Simulation summary

formula; space group; case; method; n at 2000 nm (for ħω < direct Eg); birefringence at 2000 nm (if below the direct band gap)
Pt1 Sn1 Zr1; F-43m; gap: own, wavelength: 2000, thickness: 500; r2SCAN with independent particles and HSEsol's gap, at 2000 nm; 3.871; 0.000